Simulation summary

With PBEsol on r2SCAN geometries, we obtain for one impact of a neutral 35 eV Ar atom on structurally rearranged amorphous Si3N4 surface bearing NH2 and NH groups (incident along the normal, aimed at a point 0.1 Å from the highest Si atom, on a line that passes 0.60 Å from H 0.7 Å above the top and 0.66 Å from N at the top, slab at 0 K, at the moment of the greatest force on the projectile) (remark: not checked against measurements; one trajectory, not a mean; a learned potential made the glass) an E_pot relative to the resting slab plus the isolated projectile of 9.39 eV.
With PBEsol on r2SCAN geometries, we obtain for one impact of a neutral 50 eV Ar atom on restructured form of amorphous SiO2 with F (0° incidence (along the normal), aimed 0.1 Å from the top Si atom, passing an F 0.8 Å above the top at 0.89 Å and an Si 0.4 Å below the top at 0.10 Å, slab temperature 0 K, at the time the force on the projectile peaks) (remark: not checked against measurements; one trajectory, not a mean; a learned potential made the glass) an E_pot relative to the resting slab plus the isolated projectile of 15.01 eV.
With r2SCAN, we obtain for one impact of a neutral 50 eV Ar atom on clean m-HfO2(-111) (30° off-normal incidence, trajectory 0.55 Å from Hf 1.2 Å beneath the top and 1.68 Å from O 0.6 Å beneath the top, 0 K substrate, at the instant the projectile feels the largest force) (remark: not checked against measurements; one trajectory, not a mean) an E_pot relative to the resting slab plus the isolated projectile of 37.02 eV.